Formula	Method	Remark	Electron barrier [eV]	Hole barrier [eV]
P63/mmc Ru(10-10) on R-3m B6O(10-11), fit 2	r2SCAN+rVV10 with HSE06 band edges	this method failed a lab check: a barrier's change between two metals on one substrate	1.12	1.68